DFT results

With r²SCAN, we obtain for ordered Sc2Se1.75S1.25 (C2) a formation energy of -2.1 eV/atom.

Calculations on Ag2HgPbTe4 (I-42m) with SevenNet-l3i5 (machine-learned potential) yield a formation energy of -0.1 eV/atom.

Calculations on CoCuSn4 (P4/mmm) with HSE06 yield a formation energy of 0.1 eV/atom.

With SevenNet-0 (machine-learned potential), we obtain for Ba4TeSeH4 (Cmmm) a formation energy of -1.1 eV/atom.

Calculations on La2Ni (I4/mcm) with vdW-DF-cx yield a formation energy of -0.1 eV/atom.

With HSE06, we obtain for Sr2CuInO3Se (P4/nmm) a formation energy of -1.9 eV/atom.

Calculations on LiGaSi2O6 (C222) with vdW-DF-cx (remark: doubtful: it includes the strain energy of another functional's geometry) yield a formation energy of -2.5 eV/atom.

With LAK, we obtain for K2Sb2SSe3 (P1) a formation energy of -0.8 eV/atom.

With HSE06, we obtain for K2GaScO4 (P2/m) a formation energy of -2.3 eV/atom.

With HSE06, we obtain for ordered Na0.5Li1.5Te (P-4m2) (remark: doubtful: it includes the strain energy of another functional's geometry) a formation energy of -1.1 eV/atom.

Calculations on HgGeF6 (R-3) with r²SCAN+rVV10 yield a formation energy of -2.3 eV/atom.

Calculations on ScNbO4 (scandium orthoniobate) (I4_1/a) with LDA (remark: doubtful: it includes the strain energy of another functional's geometry) yield a formation energy of -3.4 eV/atom.

Calculations on HfSn2Se6 (C2/m) with optB88-vdW yield a formation energy of -0.6 eV/atom.

With MS-B86bl, we obtain for Zr2TiZn (P42/mmc) (remark: doubtful: it includes the strain energy of another functional's geometry) a formation energy of -0.1 eV/atom.

With SevenNet-l3i5 (machine-learned potential), we obtain for LaPbO2Cl (I4mm) a formation energy of -2.3 eV/atom.

Calculations on CaMgHfZrN4 (P2/m) with HSE06 yield a formation energy of -1.5 eV/atom.

Calculations on Hf3RhCu2 (P4/mmm) with vdW-DF-cx (remark: doubtful: it includes the strain energy of another functional's geometry) yield a formation energy of -0.4 eV/atom.

Calculations on CuAu3In8 (Pm-3m) with rMS-RPBEl yield a formation energy of -0.2 eV/atom.

Calculations on Tl2ZnF4 (I4/mmm) with PBEsol yield a formation energy of -2.0 eV/atom.

With PET-OMat-S (machine-learned potential), we obtain for Mo2Co2PtNi (P4/mmm) a formation energy of 0.1 eV/atom.

With SevenNet-l3i5 (machine-learned potential), we obtain for NaMgCuF6 (P312) a formation energy of -2.5 eV/atom.

With PBEsol, we obtain for MnIrPtAu (Pmmm) a formation energy of 0.0 eV/atom.

With WC, we obtain for ScTiB4 (P6/mmm) (remark: doubtful: it includes the strain energy of another functional's geometry) a formation energy of -1.0 eV/atom.

With mBEEF, we obtain for W2Ti2Si3Ge (Pm) (remark: doubtful: it includes the strain energy of another functional's geometry) a formation energy of -0.2 eV/atom.